With DFT-r2SCAN, we obtain for orthorhombic CoNbB (Pmma, No. 51) (remark: the magnetic order is undecided) a net spin moment of 0.00 μ_B/atom.